Relaxed structures from a DFT study of these cases:
- tricarbonyl(trimethylenemethane)ruthenium adsorbed on a full inhibitor layer of butanethiol (bound by BuSH → C4H9S* + H*; 0.7 per nm²) on dried amorphous SiO2, with strained, exposed Si and 1.4 free OH per nm²
- the reaction O-H* + Ru(tmm)(CO)3 → O-Ru(CO)3(tmm·H)* (Ru(tmm)(CO)3 = tricarbonyl(trimethylenemethane)ruthenium) at a full inhibitor layer of butanethiol (bound by BuSH → C4H9S* + H*; 0.7 per nm²) on dried amorphous SiO2, with strained, exposed Si and 1.4 free OH per nm²
- the reaction [C4H9S]* + Ru(tmm)(CO)3 → [C4H9S]Ru(tmm)(CO)2* + CO (Ru(tmm)(CO)3 = tricarbonyl(trimethylenemethane)ruthenium) at a full inhibitor layer of butanethiol (bound by BuSH → C4H9S* + H*; 0.7 per nm²) on dried amorphous SiO2, with strained, exposed Si and 1.4 free OH per nm²
- the reaction Ru(tmm)(CO)3 → Ru(tmm)(CO)2* + CO (Ru(tmm)(CO)3 = tricarbonyl(trimethylenemethane)ruthenium) at a full inhibitor layer of butanethiol (bound by BuSH → C4H9S* + H*; 0.7 per nm²) on dried amorphous SiO2, with strained, exposed Si and 1.4 free OH per nm²

They can include metastable forms and reference structures, such as a clean host or a free molecule. Learned potentials proposed many of the starting structures, and made any amorphous part.

A slab (C11H24O61RuSSi29), relaxed in r2SCAN+rVV10 with the first 34 atoms held:
127
Lattice="12.0481 0 0 -0.1842 12.0409 0 0 0 27.5" pbc="T T F"
H 6.495 8.504 6
H 1.397 2.37 6.221
H 5.891 4.253 6.189
H 11.44 11.547 6.235
O 0.269 11.591 6.618
O 0.771 2.226 6.933
O 8.161 3.645 7.092
H 10.633 4.226 7.212
Si 6.606 3.958 7.436
Si 6.571 8.685 7.449
Si 0.771 0.764 7.654
O 7.192 10.182 7.743
H 2.94 4.14 7.884
Si 9.444 3.98 8.027
O 5.941 2.668 8.148
O 7.549 7.546 8.092
O 5.076 8.57 8.086
O 2.237 0.405 8.21
O 6.488 5.182 8.481
O 9.145 0.083 8.704
O 11.695 0.874 8.784
O 9.067 5.368 8.81
O 3.884 10.753 8.875
O 9.703 2.679 8.951
Si 7.654 6.183 8.968
Si 7.948 10.878 9
Si 3.326 0.06 9.347
Si 10.2 1.178 9.301
Si 4.285 9.267 9.312
O 8.806 9.659 9.647
O 2.968 8.441 9.835
O 6.863 11.426 10.101
O 5.329 9.28 10.562
O 2.308 11.819 10.685
Si 3.093 4.31 9.329
O 3.136 5.901 9.507
Si 5.376 2.487 9.633
O 4.469 1.155 9.662
O 4.443 3.735 10.013
O 1.883 3.595 10.124
O 7.328 6.398 10.541
O 6.69 2.543 10.555
Si 2.854 7.035 10.592
O 10.431 1.142 10.893
O 1.377 6.762 11.211
Si 9.063 9.465 11.27
O 11.791 3.376 11.432
Si 1.351 3.347 11.629
O 10.493 10.077 11.648
O 9.126 3.235 11.71
O 4.056 7.128 11.685
Si 7.073 11.587 11.711
Si 7.713 2.432 11.774
Si 10.552 2.445 11.849
O 8.949 7.937 11.773
O 8.135 0.877 11.922
Si 7.66 6.97 12.016
Si 4.997 8.436 11.967
Si 1.941 0.293 12.103
O 7.945 10.293 12.132
O 1.933 1.93 12.198
O 0.244 11.843 12.276
O 1.757 4.6 12.607
O 6.398 7.868 12.55
Si 1.134 6.118 12.688
O 5.838 11.772 12.758
Si 11.312 10.723 12.877
O 4.209 9.394 13.006
O 6.941 2.85 13.106
O 7.951 5.81 13.11
O 2.629 11.589 13.236
O 11.664 6.01 13.257
O 10.887 2.001 13.359
O 0.125 9.509 13.503
O 1.83 7.251 13.64
O 10.342 11.497 13.947
Si 3.384 10.378 14.012
H 7.552 10.386 14.303
Si 1.048 8.495 14.371
Si 5.871 11.856 14.428
Si 10.307 0.995 14.49
H 3.421 1.779 14.613
Si 7.465 2.405 14.578
H 3.453 4.279 14.578
O 8.767 1.443 14.692
Si 8.191 5.453 14.696
O 8.939 8.761 14.745
H 1.25 2.972 14.864
Si 11.317 6.21 14.861
O 2.295 9.468 14.851
O 7.102 10.945 14.947
O 4.468 11.181 14.929
H 1.067 0.478 14.995
O 6.27 1.344 15.018
O 9.727 5.915 15.027
O 7.898 3.888 15.151
O -0.076 7.681 15.275
C 3.827 3.729 15.444
H 4.913 3.675 15.362
H 6.98 7.201 15.358
C 3.198 2.343 15.523
O 7.154 6.293 15.617
C 1.688 2.441 15.715
O 0.064 5.165 15.806
C 0.992 1.103 15.887
H 11.753 4.276 15.905
C 9.136 8.996 15.857
S 11.261 1.334 16.332
H 3.594 4.316 16.336
H 3.639 1.776 16.35
H 1.489 3.054 16.599
H 1.42 0.531 16.711
O 0.313 10.178 17.274
C 11.258 9.907 17.428
H 9.539 6.5 17.668
Ru 9.451 9.349 17.684
C 8.621 11.082 17.704
O 8.276 0.053 17.754
H 7.305 7.47 17.895
C 9.918 7.258 18.342
C 7.719 8.217 18.561
H 10.937 7.127 18.687
H 7.009 8.849 19.081
C 8.988 7.963 19.169
C 9.537 9.054 19.91
H 10.545 8.967 20.297
H 8.867 9.7 20.463

A slab (C11H24O61RuSSi29), relaxed in r2SCAN+rVV10 with the first 34 atoms held:
127
Lattice="12.0481 0 0 -0.1842 12.0409 0 0 0 27.5" pbc="T T F"
H 6.495 8.504 6
H 1.397 2.37 6.221
H 5.891 4.253 6.189
H 11.44 11.547 6.235
O 0.269 11.591 6.618
O 0.771 2.226 6.933
O 8.161 3.645 7.092
H 10.633 4.226 7.212
Si 6.606 3.958 7.436
Si 6.571 8.685 7.449
Si 0.771 0.764 7.654
O 7.192 10.182 7.743
H 2.94 4.14 7.884
Si 9.444 3.98 8.027
O 5.941 2.668 8.148
O 7.549 7.546 8.092
O 5.076 8.57 8.086
O 2.237 0.405 8.21
O 6.488 5.182 8.481
O 9.145 0.083 8.704
O 11.695 0.874 8.784
O 9.067 5.368 8.81
O 3.884 10.753 8.875
O 9.703 2.679 8.951
Si 7.654 6.183 8.968
Si 7.948 10.878 9
Si 3.326 0.06 9.347
Si 10.2 1.178 9.301
Si 4.285 9.267 9.312
O 8.806 9.659 9.647
O 2.968 8.441 9.835
O 6.863 11.426 10.101
O 5.329 9.28 10.562
O 2.308 11.819 10.685
Si 3.1 4.312 9.325
O 3.161 5.903 9.487
Si 5.374 2.484 9.631
O 4.469 1.154 9.66
O 4.443 3.731 10.015
O 1.882 3.608 10.117
O 7.337 6.392 10.546
O 6.683 2.535 10.559
Si 2.864 7.029 10.577
O 10.428 1.144 10.893
O 1.382 6.739 11.175
Si 9.06 9.465 11.273
O 11.788 3.38 11.417
Si 1.348 3.347 11.618
O 9.115 3.242 11.688
O 4.058 7.121 11.678
O 10.483 10.089 11.665
Si 7.071 11.583 11.713
Si 7.709 2.43 11.773
Si 10.542 2.458 11.832
O 8.952 7.937 11.777
O 8.131 0.876 11.933
Si 7.66 6.972 12.023
Si 4.996 8.431 11.964
Si 1.938 0.29 12.104
O 7.935 10.286 12.13
O 1.926 1.928 12.185
O 0.244 11.836 12.287
O 6.399 7.873 12.538
O 1.755 4.593 12.606
Si 1.136 6.113 12.656
O 5.829 11.766 12.754
Si 11.301 10.73 12.898
O 4.196 9.388 12.998
O 6.948 2.859 13.109
O 7.953 5.818 13.125
O 11.66 6.021 13.212
O 2.627 11.592 13.242
O 10.859 2.03 13.348
O 0.098 9.504 13.53
O 1.832 7.256 13.597
Si 3.38 10.371 14.006
O 10.35 11.527 13.969
Si 1.045 8.479 14.354
H 7.419 10.242 14.39
Si 5.868 11.851 14.423
Si 10.302 1.026 14.49
H 0.963 1.972 14.615
Si 7.456 2.409 14.584
O 8.761 1.456 14.714
Si 8.2 5.463 14.704
Si 11.336 6.164 14.824
O 9.195 8.852 14.763
O 2.284 9.461 14.848
H 2.902 3.292 14.887
O 7.119 10.97 14.946
O 4.466 11.172 14.925
O 6.263 1.34 15.012
O 9.752 5.877 15.026
O 7.865 3.898 15.169
H 3.693 1.788 15.328
O -0.04 7.624 15.274
H 1.341 0.459 15.458
O 7.211 6.428 15.545
C 1.004 1.489 15.592
C 3.204 2.675 15.74
O 0.098 5.062 15.698
H 11.72 4.205 15.83
C 9.239 9.04 15.896
H 5.034 3.804 16.02
S 11.337 1.473 16.275
H 6.89 6.152 16.405
C 1.948 2.262 16.503
C 4.184 3.451 16.608
H 1.451 3.162 16.877
H 3.703 4.327 17.049
H -0.012 9.649 17.187
H 2.207 1.656 17.377
H 4.573 2.832 17.42
O 8.258 0.146 17.658
H 11.294 7.358 17.66
C 8.501 11.126 17.665
Ru 9.261 9.368 17.769
C 11.4 10.001 17.991
C 7.651 8.403 18.103
O 6.715 7.773 18.308
H 11.516 11.038 18.276
C 10.662 7.749 18.447
C 10.941 9.055 18.96
H 10.203 7.021 19.105
C 9.979 9.558 19.889
H 10.067 10.583 20.229
H 9.506 8.867 20.575

A slab (C11H24O61RuSSi29), relaxed in r2SCAN+rVV10 with the first 34 atoms held:
127
Lattice="12.0481 0 0 -0.1842 12.0409 0 0 0 27.5" pbc="T T F"
H 6.495 8.504 6
H 1.397 2.37 6.221
H 5.891 4.253 6.189
H 11.44 11.547 6.235
O 0.269 11.591 6.618
O 0.771 2.226 6.933
O 8.161 3.645 7.092
H 10.633 4.226 7.212
Si 6.606 3.958 7.436
Si 6.571 8.685 7.449
Si 0.771 0.764 7.654
O 7.192 10.182 7.743
H 2.94 4.14 7.884
Si 9.444 3.98 8.027
O 5.941 2.668 8.148
O 7.549 7.546 8.092
O 5.076 8.57 8.086
O 2.237 0.405 8.21
O 6.488 5.182 8.481
O 9.145 0.083 8.704
O 11.695 0.874 8.784
O 9.067 5.368 8.81
O 3.884 10.753 8.875
O 9.703 2.679 8.951
Si 7.654 6.183 8.968
Si 7.948 10.878 9
Si 3.326 0.06 9.347
Si 10.2 1.178 9.301
Si 4.285 9.267 9.312
O 8.806 9.659 9.647
O 2.968 8.441 9.835
O 6.863 11.426 10.101
O 5.329 9.28 10.562
O 2.308 11.819 10.685
Si 3.093 4.31 9.329
O 3.135 5.9 9.507
Si 5.376 2.487 9.633
O 4.469 1.155 9.662
O 4.444 3.735 10.013
O 1.883 3.594 10.123
O 7.327 6.398 10.541
O 6.69 2.543 10.555
Si 2.853 7.035 10.592
O 10.431 1.142 10.893
O 1.376 6.763 11.21
Si 9.063 9.465 11.27
O 11.791 3.375 11.431
Si 1.351 3.346 11.628
O 10.493 10.078 11.649
O 9.126 3.235 11.709
O 4.056 7.128 11.685
Si 7.073 11.587 11.711
Si 7.713 2.432 11.774
Si 10.552 2.445 11.849
O 8.948 7.937 11.772
O 8.135 0.877 11.922
Si 7.66 6.969 12.016
Si 4.997 8.435 11.967
Si 1.941 0.293 12.103
O 7.944 10.293 12.132
O 1.934 1.929 12.198
O 0.244 11.843 12.276
O 1.756 4.6 12.606
O 6.398 7.867 12.55
Si 1.134 6.118 12.687
O 5.837 11.773 12.756
Si 11.312 10.723 12.879
O 4.209 9.393 13.006
O 6.942 2.85 13.106
O 7.951 5.809 13.109
O 2.629 11.588 13.236
O 11.663 6.01 13.256
O 10.887 2.001 13.358
O 0.125 9.509 13.504
O 1.83 7.25 13.64
O 10.342 11.498 13.949
Si 3.385 10.377 14.012
H 7.556 10.391 14.295
Si 1.048 8.494 14.371
Si 5.871 11.855 14.427
Si 10.308 0.996 14.49
H 3.472 4.264 14.549
H 3.426 1.771 14.619
Si 7.465 2.405 14.579
O 8.767 1.443 14.693
Si 8.191 5.453 14.696
O 8.946 8.761 14.737
H 1.252 2.968 14.854
Si 11.317 6.209 14.86
O 2.296 9.467 14.851
O 7.102 10.942 14.943
O 4.469 11.18 14.928
H 1.069 0.475 15
O 6.271 1.343 15.018
O 9.727 5.913 15.027
O 7.898 3.888 15.152
H 6.967 7.197 15.345
O -0.076 7.68 15.275
C 3.829 3.729 15.432
H 4.916 3.675 15.372
C 3.2 2.344 15.523
O 7.153 6.294 15.615
C 1.689 2.443 15.709
O 0.064 5.164 15.804
C 0.994 1.106 15.889
H 11.754 4.274 15.902
C 9.138 8.996 15.85
S 11.262 1.337 16.332
H 3.578 4.331 16.308
H 3.638 1.786 16.357
H 1.488 3.062 16.589
H 1.422 0.539 16.716
O 0.314 10.184 17.266
C 11.261 9.913 17.424
O 8.271 0.056 17.744
H 9.549 6.508 17.664
Ru 9.452 9.354 17.677
C 8.616 11.085 17.698
H 7.313 7.47 17.891
C 9.926 7.267 18.337
C 7.724 8.22 18.555
H 10.945 7.139 18.682
H 7.012 8.85 19.075
C 8.994 7.97 19.163
C 9.541 9.064 19.903
H 10.548 8.98 20.291
H 8.869 9.709 20.455

A slab (C4H18O58SSi29), relaxed in r2SCAN+rVV10 with the first 34 atoms held:
110
Lattice="12.0481 0 0 -0.1842 12.0409 0 0 0 25" pbc="T T F"
H 6.495 8.504 6
H 1.397 2.37 6.221
H 5.891 4.253 6.189
H 11.44 11.547 6.235
O 0.269 11.591 6.618
O 0.771 2.226 6.933
O 8.161 3.645 7.092
H 10.633 4.226 7.212
Si 6.606 3.958 7.436
Si 6.571 8.685 7.449
Si 0.771 0.764 7.654
O 7.192 10.182 7.744
H 2.94 4.14 7.884
Si 9.444 3.98 8.027
O 5.941 2.668 8.148
O 7.549 7.546 8.092
O 5.076 8.57 8.086
O 2.237 0.405 8.21
O 6.488 5.182 8.481
O 9.145 0.083 8.704
O 11.695 0.874 8.784
O 9.067 5.368 8.81
O 3.884 10.753 8.875
O 9.703 2.679 8.951
Si 7.654 6.183 8.968
Si 7.948 10.878 9.001
Si 3.326 0.06 9.347
Si 10.2 1.178 9.301
Si 4.285 9.267 9.312
O 8.806 9.659 9.647
O 2.968 8.441 9.835
O 6.863 11.426 10.101
O 5.329 9.28 10.562
O 2.308 11.819 10.685
Si 3.095 4.318 9.325
O 3.154 5.908 9.494
Si 5.369 2.487 9.629
O 4.467 1.155 9.661
O 4.438 3.734 10.013
O 1.877 3.618 10.119
O 7.342 6.404 10.542
O 6.676 2.546 10.558
Si 2.861 7.034 10.586
O 10.437 1.15 10.892
O 1.381 6.75 11.19
Si 9.072 9.47 11.269
O 11.789 3.391 11.421
Si 1.349 3.358 11.622
O 10.505 10.086 11.646
O 9.112 3.254 11.668
O 4.058 7.127 11.683
Si 7.084 11.585 11.716
Si 7.71 2.436 11.763
Si 10.537 2.472 11.821
O 8.955 7.947 11.797
O 8.141 0.885 11.909
Si 7.664 6.973 12.021
Si 4.999 8.436 11.968
Si 1.947 0.301 12.106
O 7.968 10.304 12.127
O 1.933 1.939 12.181
O 0.249 11.857 12.304
O 6.399 7.865 12.545
O 1.749 4.603 12.613
Si 1.131 6.124 12.672
O 5.871 11.773 12.788
Si 11.309 10.734 12.886
O 4.201 9.395 12.999
O 6.959 2.848 13.107
O 7.957 5.811 13.113
O 11.655 6.037 13.228
O 2.641 11.604 13.24
O 10.835 2.046 13.342
O 0.1 9.513 13.528
O 1.828 7.264 13.616
O 10.324 11.517 13.948
Si 3.385 10.379 14.009
Si 1.043 8.492 14.369
Si 10.317 1.027 14.48
Si 5.878 11.84 14.458
H 0.904 2.258 14.618
Si 7.475 2.397 14.578
O 8.75 1.38 14.715
Si 8.2 5.455 14.702
Si 11.319 6.201 14.84
O 2.285 9.476 14.847
H 7.935 11.01 14.806
O 4.47 11.169 14.936
O 6.272 1.347 15.017
H 2.9 3.5 14.965
O 9.722 5.971 15.023
O 7.017 10.847 15.039
O 7.948 3.872 15.138
H 1.379 0.661 15.225
H 3.682 1.951 15.239
O -0.056 7.655 15.282
C 1.008 1.646 15.514
H 7.032 7.192 15.511
O 7.139 6.245 15.628
C 3.21 2.798 15.747
O 0.054 5.079 15.709
H 11.652 4.243 15.882
H 5.058 3.882 16.114
S 11.37 1.458 16.251
C 1.962 2.32 16.487
C 4.213 3.473 16.672
H 1.473 3.181 16.953
H 3.749 4.304 17.208
H 2.23 1.629 17.292
H 4.605 2.771 17.411

A slab (C11H24O61RuSSi29), relaxed in r2SCAN+rVV10 with the first 34 atoms held:
127
Lattice="12.0481 0 0 -0.1842 12.0409 0 0 0 27.5" pbc="T T F"
H 6.495 8.504 6
H 1.397 2.37 6.221
H 5.891 4.253 6.189
H 11.44 11.547 6.235
O 0.269 11.591 6.618
O 0.771 2.226 6.933
O 8.161 3.645 7.092
H 10.633 4.226 7.212
Si 6.606 3.958 7.436
Si 6.571 8.685 7.449
Si 0.771 0.764 7.654
O 7.192 10.182 7.743
H 2.94 4.14 7.884
Si 9.444 3.98 8.027
O 5.941 2.668 8.148
O 7.549 7.546 8.092
O 5.076 8.57 8.086
O 2.237 0.405 8.21
O 6.488 5.182 8.481
O 9.145 0.083 8.704
O 11.695 0.874 8.784
O 9.067 5.368 8.81
O 3.884 10.753 8.875
O 9.703 2.679 8.951
Si 7.654 6.183 8.968
Si 7.948 10.878 9
Si 3.326 0.06 9.347
Si 10.2 1.178 9.301
Si 4.285 9.267 9.312
O 8.806 9.659 9.647
O 2.968 8.441 9.835
O 6.863 11.426 10.101
O 5.329 9.28 10.562
O 2.308 11.819 10.685
Si 3.097 4.315 9.327
O 3.158 5.906 9.496
Si 5.371 2.486 9.628
O 4.467 1.155 9.663
O 4.44 3.732 10.015
O 1.882 3.612 10.124
O 6.688 2.548 10.541
O 7.344 6.404 10.542
Si 2.863 7.033 10.585
O 10.445 1.153 10.892
O 1.383 6.746 11.189
Si 9.067 9.462 11.271
O 11.794 3.395 11.432
Si 1.354 3.357 11.628
O 10.505 10.071 11.644
O 9.12 3.254 11.673
O 4.054 7.131 11.689
Si 7.088 11.589 11.714
Si 7.714 2.441 11.752
Si 10.543 2.472 11.827
O 8.952 7.942 11.8
O 8.146 0.888 11.895
Si 7.668 6.956 12.031
Si 5.008 8.433 11.968
Si 1.939 0.297 12.102
O 7.967 10.306 12.129
O 1.927 1.933 12.192
O 0.245 11.843 12.293
O 6.4 7.855 12.541
O 1.765 4.601 12.617
Si 1.141 6.12 12.671
O 5.873 11.785 12.785
Si 11.308 10.721 12.88
O 4.215 9.395 13.009
O 6.942 2.848 13.085
O 7.98 5.78 13.097
O 11.669 6.03 13.231
O 2.628 11.596 13.238
O 10.844 2.039 13.348
O 0.103 9.505 13.532
O 1.839 7.264 13.612
O 10.325 11.509 13.937
Si 3.382 10.38 14.004
Si 1.048 8.486 14.368
Si 5.862 11.873 14.45
Si 10.289 1.011 14.462
Si 7.469 2.406 14.554
O 8.716 1.348 14.664
Si 8.189 5.474 14.712
H 0.985 2.142 14.803
Si 11.334 6.184 14.842
H 4.715 6.684 14.807
H 7.908 11.012 14.809
O 2.292 9.47 14.851
O 4.454 11.195 14.929
O 6.245 1.38 15.009
O 9.747 5.946 15.035
O 7.977 3.851 15.119
O 6.989 10.886 15.062
O -0.031 7.637 15.292
H 1.27 0.497 15.408
H 3.212 3.062 15.472
O 7.16 6.306 15.554
H 5.304 8.844 15.579
C 0.949 1.503 15.687
O 0.085 5.066 15.711
H 3.657 1.407 15.848
C 4.448 6.31 15.793
O 9.274 9.188 15.797
H 11.677 4.231 15.872
H 4.793 5.283 15.893
H 3.355 6.312 15.877
S 11.253 1.436 16.283
C 3.25 2.323 16.282
C 8.505 8.552 16.348
C 5.343 8.517 16.609
C 1.833 2.067 16.785
C 4.962 7.185 16.89
H 5.16 3.053 17.023
H 1.405 3.005 17.154
Ru 7.226 7.462 17.267
H 5.23 9.304 17.344
C 4.162 2.815 17.396
H 1.854 1.374 17.632
H 3.749 3.714 17.863
C 8.471 6.235 18.066
C 5.278 6.615 18.139
H 4.272 2.058 18.176
H 5.145 5.547 18.259
O 9.2 5.503 18.548
C 7.255 8.581 18.76
H 5.191 7.196 19.05
O 7.287 9.277 19.67

A slab (C11H24O61RuSSi29), relaxed in r2SCAN+rVV10 with the first 34 atoms held:
127
Lattice="12.0481 0 0 -0.1842 12.0409 0 0 0 27.5" pbc="T T F"
H 6.495 8.504 6
H 1.397 2.37 6.221
H 5.891 4.253 6.189
H 11.44 11.547 6.235
O 0.269 11.591 6.618
O 0.771 2.226 6.933
O 8.161 3.645 7.092
H 10.633 4.226 7.212
Si 6.606 3.958 7.436
Si 6.571 8.685 7.449
Si 0.771 0.764 7.654
O 7.192 10.182 7.743
H 2.94 4.14 7.884
Si 9.444 3.98 8.027
O 5.941 2.668 8.148
O 7.549 7.546 8.092
O 5.076 8.57 8.086
O 2.237 0.405 8.21
O 6.488 5.182 8.481
O 9.145 0.083 8.704
O 11.695 0.874 8.784
O 9.067 5.368 8.81
O 3.884 10.753 8.875
O 9.703 2.679 8.951
Si 7.654 6.183 8.968
Si 7.948 10.878 9
Si 3.326 0.06 9.347
Si 10.2 1.178 9.301
Si 4.285 9.267 9.312
O 8.806 9.659 9.647
O 2.968 8.441 9.835
O 6.863 11.426 10.101
O 5.329 9.28 10.562
O 2.308 11.819 10.685
Si 3.098 4.314 9.326
O 3.156 5.904 9.493
Si 5.372 2.486 9.629
O 4.468 1.155 9.663
O 4.441 3.732 10.015
O 1.884 3.608 10.124
O 6.69 2.546 10.54
O 7.343 6.405 10.541
Si 2.864 7.032 10.582
O 10.443 1.152 10.892
O 1.385 6.746 11.187
Si 9.068 9.462 11.27
O 11.795 3.392 11.433
Si 1.355 3.354 11.628
O 10.507 10.07 11.645
O 9.121 3.252 11.677
O 4.057 7.127 11.684
Si 7.088 11.587 11.714
Si 7.714 2.441 11.754
Si 10.545 2.469 11.829
O 8.953 7.942 11.8
O 8.143 0.888 11.9
Si 7.665 6.959 12.029
Si 5.006 8.431 11.966
Si 1.941 0.294 12.105
O 7.969 10.306 12.129
O 1.929 1.932 12.195
O 0.247 11.842 12.299
O 6.399 7.859 12.539
O 1.768 4.6 12.614
Si 1.144 6.119 12.668
O 5.873 11.779 12.785
Si 11.305 10.722 12.883
O 4.207 9.39 13.004
O 6.938 2.853 13.083
O 7.969 5.781 13.095
O 11.671 6.027 13.225
O 2.634 11.597 13.241
O 10.848 2.035 13.35
O 0.098 9.507 13.539
O 1.839 7.263 13.61
O 10.317 11.51 13.935
Si 3.383 10.374 14.003
Si 1.046 8.483 14.368
Si 10.282 1.013 14.463
Si 5.866 11.866 14.45
Si 7.457 2.416 14.556
O 8.714 1.371 14.666
Si 8.181 5.489 14.71
H 1.02 1.911 14.788
Si 11.334 6.177 14.836
H 7.916 11 14.807
O 2.291 9.467 14.852
O 4.464 11.175 14.931
O 6.241 1.377 15.006
O 9.748 5.932 15.024
H 4.736 6.972 14.955
O 7.94 3.87 15.129
O 6.997 10.884 15.065
O -0.034 7.631 15.289
H 3.295 2.747 15.397
O 7.181 6.365 15.549
H 1.242 0.341 15.59
C 0.943 1.381 15.739
O 0.085 5.063 15.708
H 4.78 5.44 15.847
H 11.685 4.22 15.856
C 4.48 6.485 15.893
O 9.317 9.225 15.932
H 3.391 6.523 16.016
H 5.334 9.034 16.006
H 3.658 1.183 16.101
S 11.233 1.424 16.292
C 3.259 2.174 16.331
C 8.586 8.536 16.47
C 1.81 2.055 16.789
H 5.148 2.987 17.036
H 1.416 3.054 16.999
C 5.444 8.544 16.963
C 5.067 7.189 17.074
C 4.123 2.85 17.386
Ru 7.351 7.366 17.358
H 3.715 3.831 17.642
H 1.757 1.49 17.726
H 5.404 9.204 17.822
C 8.608 6.056 17.978
H 5.305 5.376 18.194
C 5.447 6.449 18.216
H 4.16 2.258 18.303
O 9.344 5.278 18.369
C 7.487 8.32 18.955
H 5.407 6.9 19.2
O 7.578 8.908 19.934

A slab (C4H18O58SSi29), relaxed in r2SCAN+rVV10 with the first 34 atoms held:
110
Lattice="12.0481 0 0 -0.1842 12.0409 0 0 0 25" pbc="T T F"
H 6.495 8.504 6
H 1.397 2.37 6.221
H 5.891 4.253 6.189
H 11.44 11.547 6.235
O 0.269 11.591 6.618
O 0.771 2.226 6.933
O 8.161 3.645 7.092
H 10.633 4.226 7.212
Si 6.606 3.958 7.436
Si 6.571 8.685 7.449
Si 0.771 0.764 7.654
O 7.192 10.182 7.744
H 2.94 4.14 7.884
Si 9.444 3.98 8.027
O 5.941 2.668 8.148
O 7.549 7.546 8.092
O 5.076 8.57 8.086
O 2.237 0.405 8.21
O 6.488 5.182 8.481
O 9.145 0.083 8.704
O 11.695 0.874 8.784
O 9.067 5.368 8.81
O 3.884 10.753 8.875
O 9.703 2.679 8.951
Si 7.654 6.183 8.968
Si 7.948 10.878 9.001
Si 3.326 0.06 9.347
Si 10.2 1.178 9.301
Si 4.285 9.267 9.312
O 8.806 9.659 9.647
O 2.968 8.441 9.835
O 6.863 11.426 10.101
O 5.329 9.28 10.562
O 2.308 11.819 10.685
Si 3.095 4.311 9.33
O 3.139 5.902 9.505
Si 5.376 2.486 9.631
O 4.468 1.156 9.664
O 4.444 3.734 10.015
O 1.883 3.605 10.13
O 6.696 2.544 10.545
O 7.334 6.406 10.54
Si 2.854 7.035 10.59
O 10.429 1.14 10.893
O 1.377 6.763 11.209
Si 9.069 9.461 11.266
O 11.792 3.373 11.436
Si 1.35 3.352 11.634
O 10.507 10.07 11.623
O 9.129 3.231 11.717
O 4.055 7.125 11.685
Si 7.082 11.576 11.719
Si 7.713 2.431 11.767
O 8.952 7.939 11.8
O 8.131 0.877 11.923
Si 10.554 2.439 11.855
Si 7.654 6.972 12.02
Si 4.994 8.436 11.965
Si 1.944 0.301 12.101
O 7.958 10.287 12.125
O 1.942 1.937 12.201
O 0.246 11.856 12.268
O 6.394 7.873 12.544
O 1.747 4.606 12.618
Si 1.127 6.126 12.688
O 5.856 11.75 12.781
Si 11.313 10.728 12.854
O 4.195 9.391 13
O 6.928 2.859 13.09
O 7.933 5.801 13.106
O 11.654 6.036 13.249
O 2.632 11.6 13.238
O 10.895 1.993 13.363
O 0.139 9.518 13.473
O 1.829 7.255 13.642
O 10.329 11.49 13.914
Si 3.383 10.382 14.007
Si 1.044 8.507 14.359
Si 5.882 11.858 14.45
Si 10.292 0.978 14.478
H 3.372 1.775 14.618
Si 7.457 2.423 14.56
O 8.763 1.474 14.675
H 3.375 4.283 14.659
Si 8.187 5.487 14.699
H 7.286 10.131 14.709
H 1.198 2.946 14.911
Si 11.303 6.245 14.853
O 2.288 9.481 14.853
O 4.477 11.167 14.927
H 1.039 0.452 14.993
O 6.269 1.358 15.013
O 9.708 5.984 15.014
O 7.139 11.023 15.032
O 7.86 3.915 15.141
O -0.086 7.712 15.267
H 4.862 3.641 15.363
C 3.154 2.314 15.545
C 3.78 3.704 15.492
O 7.247 6.441 15.609
C 1.646 2.403 15.75
O 0.043 5.184 15.785
H 6.363 6.139 15.821
C 0.957 1.057 15.898
H 11.715 4.305 15.903
S 11.222 1.272 16.337
H 3.606 1.73 16.353
H 3.579 4.257 16.413
H 1.446 2.998 16.647
H 1.388 0.475 16.714
